{"compound": "Sr2Ca4La(11-20) slab", "space_group": "P3m1", "system": "film thickness 9.7 Å", "method": "MACE-MPA-0 (machine-learned potential)", "surface energy σ [J/m^2]": 0.41}
{"compound": "Na2CS3", "space_group": "C2/c", "system": "magnesium-for-sodium substitution, substitution level 1/12", "method": "r2SCAN", "substitution energy E_sub [eV]": 0.46}